First-principles data

| compound | space group | system | method | ionization potential (IP) [eV] |
|---|---|---|---|---|
| Cs4MnAs2S8 | P-1, triclinic | (001) surface, Cs-terminated, with 2 S beneath, from the bulk band edges | r²SCAN+rVV10 | 3.4 |
| C30H28CuN8O6S2 | P-1, triclinic | (010) surface, S-terminated, with C, N, H (out of H2N), Cu, C, HN (out of H2N) and C beneath, from the bulk band edges | HSE06 | 7.3 |
| zinc-blende MgSe | F-43m, cubic | (110) surface, MgSe-terminated, with MgSe beneath, from the bulk band edges | r²SCAN+rVV10 | 6.6 |
| LiMnVF6 | P4_2nm, tetragonal | (100) surface, terminated by 3 F, with LiMnV beneath, from the bulk band edges | HSE06 | 7.6 |
| MgBeSn2As4 | I-4 | (110) surface, ending in As over MgSn, from the bulk band edges | r²SCAN+rVV10 | 5.0 |
| AgZrO(AsO4) | C2/c, monoclinic | (11-1) surface, O-terminated, with Zr beneath, from the bulk band edges | r2SCAN | 6.6 |
| RhAsS | Pca2_1, orthorhombic | (001) surface, S-terminated, with Rh beneath, from the bulk band edges | HSE06 | 5.7 |
| HfTeO5 | C2/c | (110) surface, ending in O over O, O and Hf, from the bulk band edges | HSE06 | 8.6 |